* wurtzite AlN with Y on 16.7% of the cation sites, stress-free, one quasi-random Al40Y8N48 cell: r2SCAN+rVV10 (remark: this method missed its lab check) kt2 (electromechanical coupling) 9.9 %